DFT results

## alpha-magnesium chloride [R-3m], 2D sheet, 1-layer
PET-MAD-S 1.6+D3(BJ) (machine-learned potential) results
cleavage energy Ecl: 0.21 J/m²